First-principles data

## corundum (Al2O3), Hf substituting for Al adjacent to Zr substituting for Al (HfAl–ZrAl), charge 0, atom: Hf with 6 O at 2.06 to 2.15 Å and 1 Zr at 2.60 Å, part of the defect
r2SCAN ΔSCF results
remark: such values missed their lab check, which had only other elements; the frozen core may make Hf's shifts 10 to 20% too large
initial-state contribution to the Hf 4f core-level shift relative to substitutional Hf on the Al site in charge state +1: -2.30 eV